Computed values

Compound; Space group; Case; measured; Method; Remark; Result
ZnTiN2; I-42d; -; -; DFT (PBEsol); doubtful: two programs disagree under PBEsol; lattice thermal conductivity across the c axis at 300 K 24.93 W/(m K)
ordered Mg0.75Hg0.25Se; P-43m; -; -; DFT (r2SCAN); -; "hole mass (harmonic mean over directions) 0.427 m_e; shear modulus (Hill average) 16.66 GPa; Young's modulus (Hill average) 45.00 GPa; elastic constant C11 62.65 GPa; elastic constant C12 43.82 GPa"
LaOs2Al2B; P4/mmm; -; -; DFT (r2SCAN); -; energy of formation -0.59 eV per atom
Mg3ZnZr4Bi4; I4mm; -; -; BEEF-vdW; -; energy of formation -0.31 eV per atom
RbTlCuAuI4; C2; -; -; DFT (r2SCAN); -; energy of formation -0.79 eV per atom
RbGdIn2I6; R3; -; -; MACE-MPA-0 (machine-learned potential); without LO-TO splitting; top optical phonon 116 cm⁻¹
ilmenite-type ZnSnO3; -; -; -; DFT (r2SCAN); -; static permittivity 13.8
SiSeS; I212121; -; -; DFT (r2SCAN); -; volume 24.4 Å³ per atom
NiSnO3; R-3; uniaxial strain ε = -2.25% along [11-20]; -; DFT (PBEsol); -; "largest spin moment on one atom 1.566 μB; energy relative to the unstrained cell 3.509 meV/atom; uniaxial stress, positive in tension -4.448 GPa"
Sr2TaNbF14; Pm; -0.75% (001) biaxial strain; -; hybrid DFT (HSE06); -; calculated band gap 6.93 eV
HfRhPtPd; Pmmm; -; -; DFT (r2SCAN); -; volume 15.6 Å³ per atom
Zr3SnSe8; R-3m; -; -; rev-vdW-DF2; doubtful: it includes the strain energy of another functional's geometry; energy of formation -1.06 eV per atom
Ta2GaAl; C2; -; -; HISS; -; volume 16.3 Å³ per atom
DyHBr2; P63/mmc; -; -; HSE06+D3(BJ); -; calculated band gap 0.00 eV
Pt2CdGa2; P-3m1; -; -; PET-OMat-S (machine-learned potential); -; lowest optical phonon at the zone centre (negative if imaginary) 68.97 cm⁻¹
CaSO4; I41/amd; -; CaSO4 (phase not stated): refractive index 1.57 (single crystal, visible light, dry salt); HSE06+BSE; -; "binding energy of the lowest direct exciton 1.264 eV; refractive index at 589 nm with excitons 1.726"
SrIn2S2Se2; Cccm; -; -; PET-MAD-S 1.6+D3(BJ) (machine-learned potential); -; bulk modulus 37 GPa
Ba2ZnO3; Pnma; -; -; DFT (r2SCAN); -; mean electron mass 0.36 electron masses
La2InGe; Amm2; -; -; DFT (r2SCAN); -; "electron-phonon coupling constant λ 0.568; electrons' mean free path at 300 K 2.170 nm"
L12 CoPt3; -; -; -; HSE12s; without LO-TO splitting; top optical phonon 204 cm⁻¹
InSnCrF6; P3; -; -; LDA+U+SOC; -; net moment 0.33 μB per atom
ordered PbS0.25Se0.75; R-3m; -; -; DFT (PBEsol); without LO-TO splitting; top optical phonon 203 cm⁻¹
PdNi2Ga; P4/mmm; -; -; r²SCAN+rVV10; -; net moment 0.23 μB per atom
BaCaTiSnO6; F-43m; -; -; vdW-DF2; -; highest zone-centre vibration of the computed cell 732.7 cm⁻¹